Task: estimate the DFT (r2SCAN) result for a (100)-oriented surface of Zn3BeSe4 [#121] (thickness t = 11.0 Å).
Answer: conduction band minimum below the vacuum level 4.85 eV